| Formula | System | Functional | Remark | Result |
|---|---|---|---|---|
| O diffusion along the Σ7 (0001) twist grain boundary in hcp Ru | - | DFT-PBEsol | the same calculation in r2SCAN missed its lab check | energy of substitutional O above the most favourable O configuration there 0.71 eV; interstitial oxygen energy relative to the most stable oxygen state there 0.00 eV |
| O diffusion along the coincidence interface of Mo(110) with N-terminated WC-type TaN(0001) | matched at 15:14 surface cells, rotated by 0.4°, TaN strained by 1.4% and -0.7% | DFT-r2SCAN | this method missed its lab check; an idealized interface | energy of substitutional O above the most favourable O configuration there 0.92 eV |
| O diffusion along the coincidence interface of Ru(0001) with Si-terminated 3C-SiC(111) | periodic interface cell with 4:3 surface cells, 30° between the lattices, SiC strain 1.4% × 1.4% | RPBE | the same calculation in r2SCAN missed its lab check; an idealized interface | energy of substitutional O above the most favourable O configuration there 0.41 eV; interstitial oxygen energy relative to the most stable oxygen state there 0.00 eV |